First-principles data

Ca3Ga3NbSi2O14 (P321) by r²SCAN (remark: signs depend on the cell's orientation) → piezoelectric strain coefficient d11 -2.6 pC/N, piezoelectric strain coefficient d14 35.5 pC/N